At the DFT (r2SCAN) level, Hf3Ge2B4 (space group P-3m1) shows a volumetric mass density of 10.42 g/cm^3, a signed distance to the hull of all other phases (positive above) of 144 meV atom⁻¹, an E_coh per atom of 6.46 eV/atom and an electronic density of states at the Fermi level N(EF) of 0.21 per eV per atom.

According to r2SCAN+U+rVV10, Ba4Fe6O12Se (space group I-43m, #217) has a volumetric mass density of 4.02 g/cm^3 and a signed distance to the hull of all other phases (positive above) of 58 meV atom⁻¹.

At the DFT (r2SCAN) level, K2As3 (space group Fddd, #70) shows a volumetric mass density of 3.15 g/cm^3, a signed distance to the hull of all other phases (positive above) of -15 meV atom⁻¹ and an E_coh per atom of 2.60 eV/atom.

According to DFT (r2SCAN), SrCa12Bi4Se2Br10 (space group I4/mmm, #139) has a volumetric mass density of 4.14 g/cm^3, a signed distance to the hull of all other phases (positive above) of 41 meV atom⁻¹ and an E_coh per atom of 3.74 eV/atom.